Simulation summary

We ran SOGGA on F6Li2Zr (#162) (remark: doubtful: it includes the strain energy of another functional's geometry) and found that its heat of formation is -3.39 eV per atom.

When FeGa5Hf (#123) is calculated with PET-OMat-S (machine-learned potential), the V/N is 16.2 Å³ per atom.

We ran r2SCAN on the (100) surface of ordered In0.2Ga0.8Sb (#82) (19.6 Å thick film) and found that its E_vac − E_CBM is 3.97 eV.

We ran LDA on a neutral As-on-Ti antisite defect (As_Ti) in As3Ti4 (#220) (28-atom supercell, As-rich conditions) (remark: doubtful: it includes the strain energy of another functional's geometry) and found that its energy of formation is 0.60 eV.

We ran PET-OMat-S (machine-learned potential) on AlAs4Ga3In2N2 (#1) and found that its V/N is 20.5 Å³ per atom.

We ran PBEsol on the (100) surface of Fe7Ni3 (#12) (6.3 Å thick film) and found that its surface energy per unit area is 2.76 J m-2.

We ran PBEsol on Pd2Sc3 (#123) and found that its bulk modulus B_0 is 95 GPa.

When Ni-site Co (Co_Ni) in Br4Cl2NiRb2 (#139) (1-in-4 replacement) is calculated with r2SCAN (remark: doubtful), the total spin moment per cell is 1.025 Bohr magnetons and the largest on-site spin moment is 1.097 Bohr magnetons.

We ran HSE06 on neutral Xe in an interstitial position (Xe_i) in MnO6RaTe (#149) (supercell size: 27 atoms) and found that its computed widest band gap in the vicinity of the Fermi level is 2.297 eV, its computed HOMO-LUMO gap is 2.297 eV, its total spin moment per cell is 9 Bohr magnetons and its largest on-site spin moment is 2.949 Bohr magnetons.

We ran PBEsol on the (100) surface of In3NP2 (#44) (7.9 Å thick film) and found that its surface energy per unit area is 0.72 J m-2.

We ran r2SCAN on the (11-20) surface of CoNi2Zn (#166) (5.0 Å thick film) and found that its surface energy per unit area is 2.04 J m-2.

When the (100) surface of BrOPu (#129) (4.0 Å thick film) is calculated with r2SCAN, the valence band maximum below the vacuum level is 4.21 eV.